Calculated properties

Formula, Space group, Theory, Result
C2 Mg1 O6 Rb2, R-3m, r2SCAN shifted to the HSE06 gap, ordinary refractive index at 589 nm 1.66; refractive index along the c axis at 589 nm 1.51
Cd3AsBrCl2, Pm, HSE06, computed minimum vertical gap between the valence and conduction bands 1.72 eV; computed electronic band gap E_g with SOC included 1.72 eV
Cu1 Fe1 Sc2, P4/mmm, r2SCAN, average volume of scandium atoms by Bader partitioning 11.6 Å^3; average volume of iron atoms by Bader partitioning 22.1 Å^3; average volume of copper atoms by Bader partitioning 22.0 Å^3
Bi5 Sb7, Cm, r2SCAN+rVV10, bismuth 6s density of states at the Fermi energy per eV per bismuth atom 0.003; bismuth 6p density of states at the Fermi energy per eV per bismuth atom 0.011; antimony 5s density of states at the Fermi energy per eV per antimony atom 0.002; antimony 5p density of states at the Fermi energy per eV per antimony atom 0.015
Al8 Cr1 Rh2, Immm, r2SCAN, N(E_F) 0.17 per eV per atom
Ag3 Ba1 Ga1, Fmm2, r2SCAN, elastic constant C44 18.9 GPa; elastic constant C55 19.7 GPa; elastic constant C66 37.5 GPa
Ag1 Ca1 Cu2 In3 Y2, Amm2, r2SCAN, E_f -0.43 eV/atom
O7 Si2 Sr1 Zr1, P2₁/c, r2SCAN, effective hole mass along the crystallographic c axis 3.1 m_e; m_h* along b 5.9 m_e